Calculated properties

Q: What does r2SCAN+DMFT at 600 K with a fixed double counting give for MnBe3 [P6_3/mmc] (double counting: fixed, bands: r2scan, kelvin: 600)?
A: The resistivity change with the assumed scattering rate scaled by 0.1 is 27 % and the paramagnetic DMFT electronic thermal conductivity at 600 K is 11.8 W m⁻¹ K⁻¹.